Q: What does DFT (LDA) give for W2V2S5Te3 (space group No. 6) (-0.75% biaxial strain in the (100) plane)?
A: The density of states within about 0.4 eV of the Fermi level is 0.556 states/eV per atom.

Q: What does r2SCAN+SOC give for V2RuIrRh8 (space group No. 12) (+1.2% shear strain between [100] and [010])?
A: The density of states within about 0.4 eV of the Fermi level is 0.886 states/eV per atom.